First-principles data

crystal	space group	method	remark	result
SrMg9Al3	C2/m	r²SCAN	-	net moment 0.00 μB per atom
Ti6ON5	C2/m	r²SCAN	-	net moment 0.00 μB per atom
ScSbS3(001)	Pnma	r²SCAN+rVV10	-	surface energy 0.23 J/m²
SrCo2Ga3	P6/mmm	r²SCAN	-	net moment 0.00 μB per atom
RuSe2	Pa-3	r²SCAN	-	bulk modulus 149 GPa
HgGaAlSe4	I-4	AMSET without the carriers' screening of phonons (r²SCAN's bands fitted to HSE06's, with spin-orbit coupling)	-	Seebeck coefficient with 10¹⁹ electrons per cm³ at 900 K by AMSET -236 μV/K; rate at which polar phonons scatter electrons in the pure crystal at 900 K 170.7 per ps; share of polar phonons in the pure crystal's scattering of electrons at 900 K 94 %
Na3MoO4	Pmn21	r²SCAN+U with independent particles and r²SCAN+U's gap, where absorption reaches 1 per μm	by direct transitions alone, 0.22 eV above the indirect gap	photon energy at which absorption reaches 1 per μm 1.67 eV
SrAg2GeTe4	I222	r²SCAN+rVV10	-	density 6.04 g/cm³; energy above competing phases 27 meV/atom; cohesive energy 3.33 eV/atom; states at Fermi level 0.06 per eV per atom